Compound, Case, Theory, Remark, Result
amorphous In-Ga oxide (In:Ga = 3:1), "O atom (neighbours Ga at 1.86 Å (which has 4 O), In at 2.09 Å (5 O), In at 2.22 Å (5 O); 2.57 Å from the defect) at an O vacancy (charge 0; the missing O was bonded to 3 In and 1 Ga; nearest metals Ga at 1.6 Å, In at 2.0 Å, In at 2.3 Å, In at 2.7 Å and Ga at 3.4 Å)", HSE06 on r²SCAN geometries, such values missed their lab check; a learned potential made the glass; it may ionize in a larger cell, ¹⁷O quadrupolar coupling constant C_Q 5.43 MHz; η (EFG) 0.45
amorphous In-Ga oxide (In:Ga = 1:5), "O atom (bonded to 2 In and 1 Ga; 3.31 Å from the defect) at an O vacancy holding two H (charge +2; as one H on metal and a hydroxyl; the missing O was bonded to 3 Ga; nearest metals Ga at 1.9 Å, Ga at 2.2 Å, Ga at 2.3 Å, In at 3.5 Å and Ga at 3.7 Å)", DFT-r2SCAN, such values missed their lab check; a learned potential made the glass, ¹⁷O quadrupolar coupling constant C_Q 4.39 MHz; η (EFG) 0.28
amorphous In-Ga oxide (In:Ga = 1:2), "O atom (bonded to 3 Ga at 1.87 to 1.92 Å), defect-free, quenched sample 4", HSE06 on r²SCAN geometries, such values missed their lab check; a learned potential made the glass, ¹⁷O quadrupolar coupling constant C_Q 5.63 MHz
amorphous 2:1:3 indium-gallium-zinc oxide, "O atom (bonded to 2 In, 1 Ga and 1 Zn; 2.73 Å from the defect) at an O vacancy holding one H (charge +1; as H on metal; the missing O was bonded to 4 In; nearest metals In at 2.1 Å, In at 2.2 Å, In at 2.4 Å, In at 2.7 Å and Zn at 3.0 Å)", DFT-r2SCAN, such values missed their lab check; a learned potential made the glass, ¹⁷O quadrupolar coupling constant C_Q 2.84 MHz; η (EFG) 0.63
amorphous In-Ga-Zn oxide (In:Ga:Zn = 1:3:6), "O atom (bonded to 1 Ga and 3 Zn; 3.65 Å from the defect) at interstitial H (charge -1; as a hydroxyl; nearest metals Zn at 2.4 Å, Zn at 2.4 Å, Ga at 2.6 Å, In at 2.7 Å and Ga at 3.0 Å)", LAK on r²SCAN geometries, "such values missed their lab check; a learned potential made the glass; metals trap two of the electrons, and in HSE06 such forms are almost never as stable as charge +1; includes a lasting rearrangement of the glass", ¹⁷O quadrupolar coupling constant C_Q 2.48 MHz
amorphous 5:1:3 indium-gallium-zinc oxide, "O atom (bonded to 3 In and 1 Ga; 3.26 Å from the defect) at interstitial H (charge +1; as a hydroxyl; nearest metals In at 2.6 Å, In at 2.6 Å, In at 2.7 Å, In at 2.7 Å and In at 2.8 Å)", LAK on r²SCAN geometries, such values missed their lab check; a learned potential made the glass, ¹⁷O quadrupolar coupling constant C_Q -2.32 MHz
a-GaZnO (Ga:Zn = 1:5), "O atom (bonded to 1 Ga and 3 Zn at 1.87 to 2.09 Å) (the lower in coupling of 2 such), defect-free, quenched sample 4", DFT-r2SCAN, such values missed their lab check; a learned potential made the glass, ¹⁷O quadrupolar coupling constant C_Q 2.22 MHz; η (EFG) 0.65
In₂O₃ in the amorphous phase, "O atom (bonded to 4 In; 2.70 Å from the defect) at an O vacancy with one H 2.6 Å away (charge -1; as H on metal; the missing O was bonded to 4 In; the metals nearest to the vacant site are In at 1.8 Å, In at 2.1 Å, In at 2.3 Å, In at 3.0 Å and In at 3.9 Å)", DFT-r2SCAN, "such values missed their lab check; a learned potential made the glass; it may ionize in a larger cell; metals trap two of the electrons, and in HSE06 such forms are almost never as stable as charge +1; the sign means little, as η is near 1", ¹⁷O quadrupolar coupling constant C_Q 2.74 MHz; η (EFG) 0.97
amorphous 3:2:1 indium-gallium-zinc oxide, "O atom (neighbours Ga at 1.85 Å (which has 4 O), Zn at 1.86 Å (4 O), In at 2.06 Å (5 O); 2.32 Å from the defect) at an O vacancy (charge +2; the missing O was bonded to 1 In, 2 Ga and 1 Zn; nearest metals In at 2.3 Å, Zn at 2.4 Å, Ga at 2.6 Å, Ga at 2.7 Å and Ga at 3.1 Å)", LAK on r²SCAN geometries, such values missed their lab check; a learned potential made the glass, ¹⁷O quadrupolar coupling constant C_Q 4.63 MHz; η (EFG) 0.32
amorphous In-Ga-Zn oxide (In:Ga:Zn = 2:1:2), "O atom (bonded to 1 In and 2 Zn; 3.96 Å from the defect) at interstitial H (charge -1; as a hydroxyl; nearest metals Zn at 2.4 Å, In at 2.5 Å, Zn at 2.7 Å, In at 2.9 Å and In at 3.0 Å)", DFT-r2SCAN, "such values missed their lab check; a learned potential made the glass; it may ionize in a larger cell; metals trap two of the electrons, and in HSE06 such forms are almost never as stable as charge +1", ¹⁷O quadrupolar coupling constant C_Q 5.21 MHz; η (EFG) 0.55
amorphous 5:1:6 indium-gallium-zinc oxide, "O atom (bonded to 1 In, 1 Ga and 2 Zn; to 1 In, 1 Ga and 1 Zn without the defect; 3.66 Å from the defect) at an O vacancy holding one H (charge +1; as H on metal; the missing O was bonded to 2 In and 2 Zn; nearest metals Zn at 2.0 Å, In at 2.1 Å, In at 2.1 Å, Ga at 3.7 Å and Ga at 3.7 Å)", HSE06 on r²SCAN geometries, such values missed their lab check; a learned potential made the glass; includes a lasting rearrangement of the glass, ¹⁷O quadrupolar coupling constant C_Q 2.80 MHz
amorphous 1:2:1 indium-gallium-zinc oxide, "O atom (bonded to 2 In and 2 Zn; 2.66 Å from the defect) at an O vacancy with one H 3.9 Å away (charge -1; as H on metal; the missing O was bonded to 1 In and 2 Ga; the metals nearest to the vacant site are In at 1.4 Å, Ga at 1.7 Å, Zn at 2.2 Å, Ga at 2.8 Å and Zn at 3.6 Å)", HSE06 on r²SCAN geometries, "such values missed their lab check; a learned potential made the glass; metals trap two of the electrons, and in HSE06 such forms are almost never as stable as charge +1; the sign means little, as η is near 1", ¹⁷O quadrupolar coupling constant C_Q 2.50 MHz
a-GaZnO (Ga:Zn = 5:1), "O atom (bonded to 3 Ga; 2.67 Å from the defect) at an O vacancy holding one H (charge -1; as H on metal; the missing O was bonded to 2 Ga and 1 Zn; nearest metals Ga at 1.4 Å, Ga at 1.8 Å, Zn at 2.8 Å, Ga at 3.2 Å and Ga at 3.3 Å)", DFT-r2SCAN, such values missed their lab check; a learned potential made the glass; metals trap two of the electrons, ¹⁷O quadrupolar coupling constant C_Q 5.78 MHz; η (EFG) 0.39
a-InZnO (In:Zn = 5:1), "O atom (bonded to 3 In; to 4 In without the defect; 3.40 Å from the defect) at interstitial H (charge -1; as a hydroxyl; nearest metals In at 2.5 Å, In at 2.5 Å, In at 2.6 Å, In at 2.9 Å and In at 2.9 Å)", DFT-r2SCAN, "such values missed their lab check; a learned potential made the glass; the structure isn't a minimum in HSE06; it may ionize in a larger cell; metals trap two of the electrons, and in HSE06 such forms are almost never as stable as charge +1; includes a lasting rearrangement of the glass", ¹⁷O quadrupolar coupling constant C_Q 4.24 MHz; η (EFG) 0.49
amorphous In-Zn oxide (In:Zn = 1:2), "O atom (bonded to 1 In and 3 Zn; 3.68 Å from the defect) at interstitial H (charge +1; as a hydroxyl; nearest metals Zn at 2.2 Å, In at 2.5 Å, In at 2.7 Å, Zn at 2.8 Å and Zn at 2.9 Å)", HSE06 on r²SCAN geometries, such values missed their lab check; a learned potential made the glass, ¹⁷O quadrupolar coupling constant C_Q -3.15 MHz
amorphous In-Ga-Zn oxide (In:Ga:Zn = 1:4:1), "O atom (bonded to 2 Ga and 1 Zn at 1.86 to 1.92 Å), defect-free, quenched sample 4", HSE06 on r²SCAN geometries, such values missed their lab check; a learned potential made the glass, ¹⁷O quadrupolar coupling constant C_Q 5.62 MHz
amorphous 3:1:2 indium-gallium-zinc oxide, "O atom (bonded to 3 In and 2 Zn; 3.73 Å from the defect) at interstitial H (charge -1; as a hydroxyl; nearest metals Zn at 2.6 Å, In at 2.8 Å, Ga at 2.8 Å, In at 2.8 Å and Zn at 2.9 Å)", DFT-r2SCAN, "such values missed their lab check; a learned potential made the glass; it may ionize in a larger cell; metals trap two of the electrons, and in HSE06 such forms are almost never as stable as charge +1", ¹⁷O quadrupolar coupling constant C_Q 2.28 MHz; η (EFG) 0.33
amorphous 4:2:3 indium-gallium-zinc oxide, "O atom (bonded to 2 In, 1 Ga and 1 Zn; 3.28 Å from the defect) at interstitial H (charge +1; as a hydroxyl; nearest metals In at 2.6 Å, In at 2.7 Å, In at 2.8 Å, In at 2.9 Å and Ga at 3.1 Å)", LAK on r²SCAN geometries, such values missed their lab check; a learned potential made the glass, ¹⁷O quadrupolar coupling constant C_Q 1.27 MHz
amorphous 1:1:4 indium-gallium-zinc oxide, "O atom (bonded to 4 Zn; 2.82 Å from the defect) at an O vacancy with one H 2.9 Å away (charge -1; as H on metal; the missing O was bonded to 4 Zn; the metals nearest to the vacant site are Zn at 1.1 Å, Zn at 1.6 Å, Zn at 2.2 Å, Zn at 3.2 Å and Zn at 3.3 Å)", LAK on r²SCAN geometries, "such values missed their lab check; a learned potential made the glass; metals trap two of the electrons, and in HSE06 such forms are almost never as stable as charge +1; includes a lasting rearrangement of the glass; the sign means little, as η is near 1", ¹⁷O quadrupolar coupling constant C_Q 0.81 MHz
amorphous 1:3:2 indium-gallium-zinc oxide, "O atom (bonded to 2 Ga and 1 Zn; 3.91 Å from the defect) at interstitial H (charge -1; as H on metal; nearest metals Ga at 1.6 Å, Zn at 1.8 Å, Ga at 3.1 Å, In at 3.2 Å and Ga at 3.3 Å)", LAK on r²SCAN geometries, such values missed their lab check; a learned potential made the glass; usually not the lowest form at this charge, ¹⁷O quadrupolar coupling constant C_Q 5.43 MHz
amorphous Ga-Zn oxide (Ga:Zn = 2:1), "O atom (bonded to 2 Ga and 1 Zn; 2.91 Å from the defect) at an O vacancy holding one H (charge -1; as H on metal; the missing O was bonded to 2 Ga and 2 Zn; nearest metals Ga at 1.8 Å, Zn at 2.1 Å, Zn at 2.1 Å, Ga at 2.4 Å and Ga at 3.3 Å)", HSE06 on r²SCAN geometries, such values missed their lab check; a learned potential made the glass; metals trap two of the electrons; includes a lasting rearrangement of the glass, ¹⁷O quadrupolar coupling constant C_Q 5.97 MHz
a-InZnO (In:Zn = 1:5), "O atom (bonded to 1 In and 3 Zn; 2.96 Å from the defect) (the lower in coupling of 2 such) at an O vacancy (charge +2; the missing O was bonded to 2 In and 2 Zn; nearest metals Zn at 2.3 Å, Zn at 2.4 Å, In at 2.4 Å, In at 2.7 Å and Zn at 2.9 Å)", DFT-r2SCAN, such values missed their lab check; a learned potential made the glass, ¹⁷O quadrupolar coupling constant C_Q -3.69 MHz; η (EFG) 0.43
amorphous Ga-Zn oxide (Ga:Zn = 1:1), "O atom (bonded to 2 Ga and 1 Zn; 2.49 Å from the defect) at an O vacancy holding one H (charge -1; as H on metal; the missing O was bonded to 2 Ga and 1 Zn; nearest metals Zn at 1.7 Å, Ga at 1.9 Å, Zn at 2.5 Å, Zn at 3.0 Å and Ga at 3.1 Å)", LAK on r²SCAN geometries, such values missed their lab check; a learned potential made the glass; metals trap two of the electrons; includes a lasting rearrangement of the glass, ¹⁷O quadrupolar coupling constant C_Q 4.16 MHz
a-InGaO (In:Ga = 2:1), "O atom (bonded to 3 In; 3.37 Å from the defect) at interstitial H (charge -1; as a hydroxyl; nearest metals In at 2.8 Å, In at 2.9 Å, Ga at 2.9 Å, In at 3.0 Å and In at 3.1 Å)", DFT-r2SCAN, "such values missed their lab check; a learned potential made the glass; metals trap two of the electrons, and in HSE06 such forms are almost never as stable as charge +1; includes a lasting rearrangement of the glass", ¹⁷O quadrupolar coupling constant C_Q 5.85 MHz; η (EFG) 0.30
amorphous InGaZnO₄ generated with a cooling rate of 3 K/ps, "O atom (bonded to 1 Ga and 2 Zn at 1.90 to 1.96 Å), defect-free, quenched sample 6", DFT-r2SCAN, such values missed their lab check; a learned potential made the glass, ¹⁷O quadrupolar coupling constant C_Q 4.76 MHz; η (EFG) 0.45
a-GaZnO (Ga:Zn = 1:2), "O atom (bonded to 4 Zn; 2.72 Å from the defect) at an O vacancy holding one H (charge +1; as H on metal; the missing O was bonded to 4 Zn; nearest metals Zn at 1.7 Å, Zn at 1.9 Å, Zn at 2.1 Å, Zn at 2.4 Å and Zn at 3.4 Å)", LAK on r²SCAN geometries, such values missed their lab check; a learned potential made the glass, ¹⁷O quadrupolar coupling constant C_Q 3.30 MHz
amorphous 1:1:2 indium-gallium-zinc oxide, "O atom (bonded to 2 Ga and 1 Zn; 3.15 Å from the defect) at an O vacancy (charge 0; the missing O was bonded to 1 In and 2 Zn; nearest metals Zn at 1.9 Å, Zn at 2.0 Å, Ga at 2.7 Å, In at 2.7 Å and Zn at 3.5 Å)", HSE06 on r²SCAN geometries, such values missed their lab check; a learned potential made the glass, ¹⁷O quadrupolar coupling constant C_Q 5.37 MHz
a-InZnO (In:Zn = 2:1), "O atom (bonded to 2 In and 2 Zn; 3.54 Å from the defect) (the lower in coupling of 2 such) at an O vacancy holding two H (charge +2; as one H on metal and a hydroxyl; the missing O was bonded to 4 In; nearest metals In at 2.1 Å, In at 2.3 Å, In at 2.3 Å, In at 2.7 Å and Zn at 3.7 Å)", HSE06 on r²SCAN geometries, such values missed their lab check; a learned potential made the glass, ¹⁷O quadrupolar coupling constant C_Q -2.19 MHz
amorphous In-Ga-Zn oxide (In:Ga:Zn = 4:1:1), "O atom (bonded to 3 In; 3.90 Å from the defect) at an O vacancy holding one H (charge -1; as H on metal; the missing O was bonded to 4 In; nearest metals In at 1.8 Å, In at 2.1 Å, In at 2.5 Å, In at 2.5 Å and Ga at 3.4 Å)", DFT-r2SCAN, "such values missed their lab check; a learned potential made the glass; it may ionize in a larger cell; metals trap two of the electrons, and in HSE06 such forms are almost never as stable as charge +1", ¹⁷O quadrupolar coupling constant C_Q 4.69 MHz; η (EFG) 0.28
a-InZnO (In:Zn = 1:3), "O atom (bonded to 1 In and 3 Zn; 2.92 Å from the defect) at an O vacancy (charge +2; the missing O was bonded to 1 In and 3 Zn; nearest metals Zn at 2.1 Å, Zn at 2.1 Å, In at 2.5 Å, Zn at 2.8 Å and In at 3.3 Å)", DFT-r2SCAN, such values missed their lab check; a learned potential made the glass, ¹⁷O quadrupolar coupling constant C_Q -2.75 MHz; η (EFG) 0.51
amorphous 2:1:1 indium-gallium-zinc oxide, "O atom (bonded to 2 In and 1 Ga; 2.23 Å from the defect) at an O vacancy (charge +2; the missing O was bonded to 3 In and 1 Ga; nearest metals In at 2.2 Å, In at 2.3 Å, Ga at 2.4 Å, In at 2.5 Å and In at 3.3 Å)", LAK on r²SCAN geometries, such values missed their lab check; a learned potential made the glass, ¹⁷O quadrupolar coupling constant C_Q 5.34 MHz
Ga₂O₃ in the amorphous phase, "O atom (bonded to 3 Ga; to 4 Ga without the defect; 2.30 Å from the defect) at an O vacancy holding one H (charge +1; as H on metal; the missing O was bonded to 3 Ga; nearest metals Ga at 1.9 Å, Ga at 2.1 Å, Ga at 2.1 Å, Ga at 3.0 Å and Ga at 3.2 Å)", DFT-r2SCAN, such values missed their lab check; a learned potential made the glass, ¹⁷O quadrupolar coupling constant C_Q 4.41 MHz; η (EFG) 0.10